GGA-PBEsol predicts that monoclinic SnBa2Te3 (C2/c) ((001)-plane biaxial strain: +0.75%) (remark: doubtful) has a hole eff. mass (directional harmonic avg.) of 1.054 m0.